Computed values

Crystal	Symmetry	System	measured	Functional	Remark	Electron effective mass [m_e]
NaAc2FeO6	Fm-3m, No. 225	-	-	HSE06 hybrid DFT	not the ground state	0.73
ordered Al0.5Ga0.5S	Cm, No. 8	-	-	HLE17	doubtful	0.63
ordered Hf0.5Zr0.5O2	P-4m2, No. 115	-1.2% equibiaxial strain in (001)	-	r2SCAN meta-GGA	-	0.93
I2Br	C2, No. 5	-	-	HSE06+D3	doubtful: it relaxed to a cell whose proportions differ from the given one's by over 8%	0.94
LiCdSeH	R-3m, No. 166	-	-	PBEsol+D3(BJ)	-	0.39
ordered Hf0.75Zr0.25S2	R-3m, No. 166	-	-	GLLB-SC	-	0.53
Fr2AsOF5	I4mm, No. 107	[110] axis strained by -2.4%, remaining dimensions unchanged	-	DFT-LDA	-	0.64
AlCuS2	R-3m, No. 166	-	AlCuS2 (I-42d): electron mass = 0.12 m_e (single crystal, exciton reflectivity analysis)	GGA-PBEsol	-	0.38
K3SeO4F	P-43m, No. 215	lattice parameters set to K3TeO4F values	-	HSEsol	-	0.56
C4H8N2O3	P21	-	-	DFT-LDA	-	2.42
ordered In0.5Al0.5Sb	R3m, No. 160	-1% equibiaxial strain in (0001)	-	DFT-LDA	doubtful: the gap is so narrow that the bands may be inverted	0.02
WMo2S6	-	freestanding sheet, +3% in-plane biaxial strain	-	rev-vdW-DF2	-	0.33